Simulation summary

Task: estimate the r2SCAN+rVV10 result for CuGaAsCl in R3m (remark: doubtful).
Answer: average Fermi velocity 6.801 10⁵ m/s

Q: What does rVV10 give for B1 indium phosphide (remark: doubtful)?
A: The average Fermi velocity is 7.040 10⁵ m/s.

Q: What does PBEsol give for gamma-TiCu in P4/nmm (remark: doubtful)?
A: The average Fermi velocity is 3.935 10⁵ m/s.

In the lab, MnTe (NiAs type, P63/mmc) at ambient pressure shows an ordered moment of 5 μB (for Mn).
Task: estimate the PBEsol result for hexagonal MnTe (manganese telluride) in P6₃/mmc, #194 (at 1 GPa).
Answer: average Fermi velocity 3.212 10⁵ m/s and maximum site-projected spin moment 3.658 μ_B

Q: What does PBE give for hexagonal HfN (hafnium nitride) in P6₃/mmc, #194 (uniaxial strain ∥ [0001]: -0.8%) (remark: doubtful)?
A: The average Fermi velocity is 6.612 10⁵ m/s.

Task: estimate the PBEsol result for Mg2PtZn in P4/mmm (on the lattice of Li2PtZn) (remark: doubtful).
Answer: average Fermi velocity 8.929 10⁵ m/s

Task: estimate the TPSS result for α-cobalt (remark: doubtful).
Answer: average Fermi velocity 3.402 10⁵ m/s

Q: What does optB86b-vdW give for trigonal ZrMoN₂ in P3̄m1, #164 (biaxial ε_∥ = +2%, (112̄0) plane) (remark: doubtful)?
A: The average Fermi velocity is 3.243 10⁵ m/s.

Task: estimate the LAK result for orthorhombic Ag₃In in Cmmm, #65 (remark: doubtful).
Answer: average Fermi velocity 11.94 10⁵ m/s

Task: estimate the PBEsol result for orthorhombic CaCuOS in Pmmm, #47.
Answer: average Fermi velocity 6.113 10⁵ m/s

Task: estimate the rev-vdW-DF2 result for tetragonal CuInSn in I4mm, #107 (remark: doubtful).
Answer: average Fermi velocity 10.08 10⁵ m/s

Q: What does LDA give for PtCdSeTe in P4/mmm (remark: doubtful)?
A: The average Fermi velocity is 8.699 10⁵ m/s.

Task: estimate the PBE result for orthorhombic TiTa in Pmmn, #59 (remark: doubtful).
Answer: average Fermi velocity 2.963 10⁵ m/s

Q: What does r2SCAN give for cubic Li₂InHg in Fm3̄m, #225 (at 2 GPa) (remark: doubtful)?
A: The average Fermi velocity is 13.53 10⁵ m/s.

Q: What does PBE give for tetragonal CsCeO₂ in P4/mmm, #123?
A: The average Fermi velocity is 0.933 10⁵ m/s and the maximum site-projected spin moment is 0.463 μ_B.

Task: estimate the PBE result for B2 AlCo (remark: doubtful).
Answer: average Fermi velocity 2.836 10⁵ m/s and elastic stiffness constant C11 280.6 GPa

Task: estimate the WC result for orthorhombic MgAl₃ in Cmmm, #65 (remark: doubtful).
Answer: average Fermi velocity 10.17 10⁵ m/s

Q: What does PBE give for TaNbAsP in Imm2 (at 10 GPa) (remark: doubtful)?
A: The average Fermi velocity is 3.293 10⁵ m/s.

Task: estimate the r2SCAN result for cubic BaGd in Pm3̄m, #221 (biaxial ε_∥ = -2%, (001) plane).
Answer: average Fermi velocity 3.893 10⁵ m/s and maximum site-projected spin moment 7.067 μ_B

Task: estimate the PBE+D3(BJ) result for tetragonal CdCuO₂ in P4mm, #99 (same cell size and shape as CdSnO₂).
Answer: average Fermi velocity 5.192 10⁵ m/s

Task: estimate the PBEsol result for hexagonal NiCu in P6̄m2, #187.
Answer: average Fermi velocity 3.431 10⁵ m/s

Task: estimate the PBEsol result for cubic Ni₃Pt in Pm3̄m, #221 (same cell size and shape as Ni₃Fe) (remark: doubtful).
Answer: average Fermi velocity 2.504 10⁵ m/s and spin polarisation of the electronic states near the Fermi level -55.25 %

Q: What does PBE give for Cu3Au-type Pt₃Zn (uniaxial strain ∥ [001]: +2%) (remark: doubtful)?
A: The average Fermi velocity is 4.074 10⁵ m/s.

Task: estimate the PBEsol result for cubic ZrAu in Pm3̄m, #221 (same cell size and shape as TiAu).
Answer: average Fermi velocity 4.708 10⁵ m/s

Task: estimate the PBE+D3 result for trigonal CuGaO₂ (copper gallium oxide) in P3m1, #156 (at 4 GPa).
Answer: average Fermi velocity 1.097 10⁵ m/s and maximum site-projected spin moment 0.042 μ_B

Q: What does PBEsol give for delta-niobium nitride (remark: doubtful)?
A: The average Fermi velocity is 8.213 10⁵ m/s.

Q: What does LDA give for tetragonal ScVMnCo in P4mm, #99?
A: The average Fermi velocity is 2.349 10⁵ m/s.

Q: What does RPBE give for monoclinic AgInSn in Cm, #8 (remark: doubtful)?
A: The average Fermi velocity is 10.20 10⁵ m/s.

Task: estimate the WC result for InSnTe2 in P4/mmm (-1% biaxial strain in the (001) plane).
Answer: average Fermi velocity 5.985 10⁵ m/s

Q: What does r2SCAN give for CoNiGeSi in Pmm2 (-3% biaxial strain in the (100) plane, other dimensions held)?
A: The average Fermi velocity is 3.377 10⁵ m/s and the average in-plane stress (tensile positive) is -15.53 GPa.

Q: What does r2SCAN give for NiAg2 in Immm?
A: The average Fermi velocity is 5.126 10⁵ m/s.

Task: estimate the LDA result for trigonal ZrTe₂ (zirconium ditelluride) in P3̄m1, #164 (remark: doubtful).
Answer: average Fermi velocity 5.326 10⁵ m/s